compound	space group	case	theory	remark	result
supported Rh_2 cluster on a graphene sheet	-	lowest-energy structure found, unreacted with the surface	r²SCAN+rVV10	this method missed its lab check	energy gain per atom on clustering of isolated adatoms (positive if clustering is favorable) 0.70 eV; ΔE for detaching one adatom to infinite separation on the surface 1.40 eV; E/atom above the bulk metal 3.69 eV; per-atom atomization energy of the supported cluster, to free atoms and the bare surface 2.10 eV
amorphous 10:1:1 indium-gallium-zinc oxide	-	O atom (neighbours In at 2.16 Å (which has 6 O), In at 2.19 Å (5 O), In at 2.21 Å (5 O), In at 2.41 Å (6 O); 1.77 Å from the defect) at an O vacancy (charge +2; the missing O was bonded to 3 In; nearest metals In at 1.7 Å, In at 2.3 Å, In at 2.4 Å, In at 3.1 Å and In at 3.3 Å)	HSE06 ΔSCF on r²SCAN geometries	not checked against measurements; a learned potential made the glass; includes a lasting rearrangement of the glass; without the cell's charged background, about 0.2 eV higher per unit of positive charge	ΔBE(O 1s) relative to the O mean in the defect-free film 0.28 eV
a-InGaZnO₄ (cooling rate 3 K/ps)	-	In atom (with a share of the trapped electrons; neighbours O at 2.13, 2.16, 2.20 and 2.32 Å; nearest metal Ga at 3.11 Å; 1.41 Å from the defect) at an O vacancy (charge 0; the missing O was bonded to 3 In and 1 Zn; nearest metals In at 1.4 Å, In at 2.0 Å, In at 2.7 Å, Zn at 2.7 Å and Ga at 3.1 Å)	LAK on r²SCAN geometries	such values missed their lab check, which had only other elements; a learned potential made the glass; it may ionize in a larger cell	¹¹⁵In NMR quadrupolar coupling parameter C_Q 176 MHz; EFG asymmetry parameter η 0.66
atomic Cu adsorbed on Al-terminated θ-CuAl2(001)	-	-	optB88-vdW//rev-vdW-DF2	the same calculation in rev-vdW-DF2 missed its lab check; the surface itself rearranges	formation energy relative to the Cu bulk phase 0.36 eV
amorphous SiO2 with 4.1 F per nm²	-	etch step (*O)2SiF2 + CF2(g) → (*O)SiF2-CF2-*O (CF2 inserting into the Si-O back bond), at a site with one Si that starts bonded to F at 1.56, F at 1.58, O at 1.60 and O at 1.61 Å, whose 1.61 Å bond breaks, 1.45 nm² cell	HSE06-D3(BJ)//r²SCAN+rVV10	not checked against measurements; one patch of a glass that a learned potential made; one site of one small amorphous model; the surface is metastable, as it has a lower form	energy of adsorption before reaction (negative = favourable) -0.20 eV; ΔE (separated reactants → product) -0.71 eV; relative energy of the product at the best site found (separated reactants as zero) -0.88 eV
the asymmetric 104° grain boundary (2 -3 5)/(-1 0 -1) in MnP-type NiSi	-	-	PBEsol	not checked against measurements; may depend on the cell's size	γGB 0.95 J/m^2
diamond cubic Si	Fd3̄m, No. 227	point defect Ni_{Si}, charge -1, spin 1/2, about Cs symmetry, nucleus: Si with 1 Ni at 2.23 Å and 3 Si at 2.31 to 2.40 Å, 2.23 Å from the atom with the most spin	DD-PBE0 on HSE06 geometries	not the lowest state that a search found; the ground state is unsure; the isotropic part lacks core polarization	²⁹Si a_iso 17.0 MHz; b(²⁹Si) (A∥ = a + 2b) 1.27 MHz
vapor-phase conversion of MoOF₄ and SiCl₃ into MoOF₃ and SiCl₃F by an abstraction mechanism	-	-	transition-state theory with Eckart tunneling on r²SCAN-D4//ωB97X-D3(BJ)	not checked against measurements; part of the path wasn't followed, so the barrier may be higher; overstated, as the saddle lies below the reactants	log10 k_HPL at 100 °C (k in cm³/molecule/s) -12.0; log10 k_HPL at 200 °C (k in cm³/molecule/s) -12.6; log10 k_HPL at 300 °C (k in cm³/molecule/s) -13.0; log10 k_HPL at 400 °C (k in cm³/molecule/s) -13.2
splitting of CH₂C(C)CH₂* into CH₂CC* and CH₂* on the RuAl(100) surface with aluminum as the outermost layer	-	-	optB88-vdW//rev-vdW-DF2	the same calculation in rev-vdW-DF2 missed its lab check	forward activation barrier from the adsorbed reactant 2.24 eV
an adlayer of OH on Si-terminated NbSi2(10-12)	-	1.53 nm² cell	r²SCAN+rVV10//rev-vdW-DF2	not checked against measurements; the surface itself rearranges; at best metastable in rev-vdW-DF2; lies above a mixture of thinner and denser layers in rev-vdW-DF2; may be far too high, as forms that rebuild the surface were set aside	ΔEf per adsorbate at 15.6 nm^-2 vs. H₂O(g) and H₂(g), mean -1.03 eV
the reaction cyclo[CH2CH2CHCHCH]* → CpH* + H* on Al/Sc-terminated Al3Sc(111)	-	-	rev-vdW-DF2	not checked against measurements	reaction energy with each species adsorbed separately -0.22 eV
near-interfacial V_O in an amorphous Al₂O₃/InGaZn₄O₇ bilayer, both layers amorphous	-	z = 0.2 Å into amorphous InGaZn₄O₇, with z = 0 at interface 2	HSE06	one site in one model; one charge is only metastable; the glass itself may hold the carrier; a lower structure may be missing; this method missed its lab check	Fermi level above the amorphous InGaZn₄O₇ VBM at which charge states +2 and +1 have equal formation energy 2.71 eV
Zn + Ga system (two neutral atoms in free space)	-	lowest state identified, spin-unrestricted SCF	scalar-relativistic r²SCAN	-	⟨S²⟩(R = 1.2 Å) 3.76; ⟨S²⟩(R = 1.3 Å) 3.76; ⟨S²⟩(R = 1.4 Å) 3.76; ⟨S²⟩(R = 1.5 Å) 0.76; ⟨S²⟩(R = 1.6 Å) 0.76; ⟨S²⟩(R = 1.8 Å) 0.76
bixbyite In₂O₃	-	point defect Ru_{In}, most stable geometry for each charge state	r²SCAN	not checked against measurements	(2+/+) level relative to the valence band maximum 0.95 eV; pressure coefficient of ε(+2/+1) − EV -10 meV/GPa; ∂(E_CBM − ε(+2/+1))/∂P 44 meV/GPa
decomposition of surface-bound C₂H₅ to surface-bound CH₃CH and hydrogen adatom on Ru(101̄5)	-	-	harmonic transition-state theory on r²SCAN+rVV10//rev-vdW-DF2	the same calculation in rev-vdW-DF2 missed its lab check on barriers	lg(k_fwd/s⁻¹) at 200 °C 9.1; lg(k_fwd/s⁻¹) at 300 °C 9.9; lg(k_fwd/s⁻¹) at 400 °C 10.5; 300 °C reverse rate constant per site at unit coverages, log10(k/s⁻¹) 6.4
ZB InAs	-	erbium substituting for indium, charge q = 0, n_def = 1×10²⁰ cm⁻³	HSE06 (partly with r²SCAN force constants) + T-matrix and Boltzmann transport	the same calculation in r2SCAN missed its lab check	lattice thermal conductivity κL at 200 K 20.8 W/(m·K); lattice thermal conductivity κL at 400 K 11.6 W/(m·K); lattice thermal conductivity κL at 600 K 7.94 W/(m·K)
gas-phase dissociative ionization e⁻ + ZnMe(StBu) → Zn(StBu) + CH3⁺ + 2 e⁻	-	-	ωB97M-V//ωB97X-D3(BJ)	not checked against measurements	thermochemical onset at 0 K 12.88 eV
titanium nitride (TiN)	Fm3̄m, No. 225	under [100] uniaxial compressive stress	r²SCAN	past the first instability in r2SCAN	Ti-N bond length (most elongated or least shortened bond) under a compressive strain of 14% 2.185 Å; Ti-N bond length (most elongated or least shortened bond) under a compressive strain of 16% 2.199 Å; Ti-N bond length (most elongated or least shortened bond) under a compressive strain of 18% 2.219 Å; Ti-N bond length (most elongated or least shortened bond) under a compressive strain of 20% 2.235 Å; Ti-N bond length (most elongated or least shortened bond) under a compressive strain of 22% 2.253 Å; Ti-N bond length (most elongated or least shortened bond) under a compressive strain of 24% 2.278 Å
gaseous Rh(C5Me5)(cod)	-	cod: 1,5-cyclooctadiene	ωB97M-V//PBE0-D3(BJ)	-	multiplicity (2S + 1) of the ground state 1
hexagonal La2O3	P-3m1	interstitial H next to interstitial O, charge 0, spin 1/2, about Cs symmetry, nucleus: La with 7 O at 2.32 to 2.68 Å, 2.32 Å from the atom with the most spin	HSE06	this charge is never the stable one	local spin population from Voronoi analysis 0.026 electrons; s-projected spin magnetization within the atom's PAW sphere 0.003 electrons; Np↑ − Np↓ in the atom's PAW sphere 0.008 electrons; d contribution to the site's PAW-sphere spin magnetisation 0.012 electrons; f-electron spin density integrated over the atomic PAW sphere 0.004 electrons
Au-In compound Au₃In	Pmmn, No. 59	with b the longer of the a and b axes	r²SCAN+SOC	not checked against measurements	Fermi surface area (both spin channels included) 31.1 Å⁻²; average Fermi velocity 12.4 ×10⁵ m/s; DOS at EF 0.297 states/(eV atom)
gas-phase reaction Zn(nPr)Cl → ZnCl + nPr	-	-	a collision-limit estimate on ωB97M(2)//PBE0-D3(BJ)	not checked against measurements	log10 of the upper limit to the high-pressure-limit rate constant (s⁻¹) at 200 °C -14.4; log10 of the upper limit to the high-pressure-limit rate constant (s⁻¹) at 300 °C -8.7; log10 of the upper limit to the high-pressure-limit rate constant (s⁻¹) at 400 °C -4.6
cuprite (Cu₂O)	-	point defect Pt_{Cu}	r²SCAN with HSE06 band edges	not converged with the cell's size	zero-phonon line for electron capture in charge state +1 1.34 eV; dFC (electron capture, initial charge state +1) 0.05 eV; emission FWHM at 300 K for electron capture in charge state +1 0.12 eV
borophosphosilicate glass (Si₂₈B₆P₄O₇₅, B:P:Si = 3:2:14)	-	reaction Si-O + H2 → Si-H + H-O of one molecule with one Si-O bond, TS, one representative site with initial d(Si–O) = 1.62 Å and ∠Si–O–Si = 143°, attacked Si neighbors 4 O, leaving O neighbors 2 Si	r²SCAN+rVV10	the glass is a bond-switching model; a higher saddle may lie on the way	atoms-in-molecules (AIM) charge on the Si undergoing attack 3.21 e; Bader charge q(O) of the leaving atom -1.54 e; q_Bader(attacking H of the molecule) -0.62 e; QTAIM charge of the transferred H atom 0.60 e
freestanding (101)-oriented tetragonal HfO₂ (P42/nmc) thin film with a thickness of 6 cation layers	-	Miller indices based on a 3.6 × 3.6 × 5.2 Å unit cell, unpassivated, 1 Be_Hf + 1 V_O per 45 Å² cell, Be in the surface cation layer	one-shot HSE06 on r²SCAN+rVV10 orbitals and geometries	the same calculation in r2SCAN+rVV10 missed its lab check; the doped film is only metastable; the doped film is only metastable with the dopants in the middle	segregation energy from the film's middle (negative if favorable) -2.185 eV per Be
monoclinic (P21/c) Hf0.75Zr0.25O2	-	stress-free, one quasi-random Hf24Zr8O64 cell	LDA	-	shortest pseudocubic lattice parameter 5.057 Å; intermediate pseudocubic lattice constant 5.152 Å; longest pseudocubic lattice constant 5.221 Å
gaseous NbF	-	-	r²SCAN-D4//PBE0-D3(BJ)	-	energy of the broken-symmetry triplet relative to the quintet 56.7 kJ/mol
the gas-phase dissociative electron attachment e⁻ + LaH3 → LaH2 + H⁻	-	-	PBE0-D3(BJ)//ωB97X-D3(BJ)	not checked against measurements	thermochemical onset at 0 K 2.20 eV
gaseous TaCl3Br⁻	-	anion of: bromotrichlorotantalum	ωB97M-V//ωB97X-D3(BJ)	a ground state's spin is unsure	multiplicity of the most stable spin state 3
4H-SiC	P63mc	interstitial Si, 4H polytype, charge +2	r²SCAN	-	Bader charge of one Si atom 0.0 Å from the defect center 1.63 e; avg. Bader charge (3 C sites, 1.9 Å from defect center) -2.84 e; avg. Bader charge (3 Si sites, 2.3 Å from defect center) 2.67 e; avg. Bader charge (3 Si sites, 2.4 Å from defect center) 2.69 e; avg. Bader charge (3 C sites, 2.7 Å from defect center) -2.68 e; avg. Bader charge (3 C sites, 3.6 Å from defect center) -2.74 e
second transition state (TS2) in the mechanism by which HF cleaves the Al–Sb bond of Al(OH)₂(H₂O)-SbH₂ (a cluster representing AlSb) in water	-	3 further explicit waters, etchant at 1 mol/L, a path on which the metal first binds the new group; at this point: Al-Sb breaks	ωB97M-V/SMD//B3LYP-D4	-	Wiberg bond order between the central Al and the leaving Sb 0.26; charge of the central Al in Knizia's intrinsic atomic orbital scheme 1.53 e; charge of the departing Sb atom in the intrinsic atomic orbital basis -0.47 e
amorphous In-Ga-Zn oxide (In:Ga:Zn = 1:1:4)	-	O atom (neighbours Ga at 1.86 Å (which has 4 O), Zn at 1.93 Å (4 O), In at 2.28 Å (5 O), In at 2.63 Å (4 O); 2.73 Å from the defect) at an O vacancy (charge 0; the missing O was bonded to 2 In and 2 Zn; nearest metals In at 1.8 Å, In at 2.2 Å, Zn at 2.4 Å, Zn at 3.0 Å and Zn at 3.4 Å), 1 eV broadening, energy scale calibrated to ZnO's measured peak	r²SCAN with half a core hole	such values missed their lab check; a learned potential made the glass; it may ionize in a larger cell	O K-edge absorption onset at a cross section of 0.25 Mb 531.30 eV; O K-edge absorption centroid position in the 528–548 eV window 538.01 eV; O K-edge NEXAFS peak position (1st of 2) 536.6 eV; energy position of oxygen K-edge XANES peak 2 of 2 543.5 eV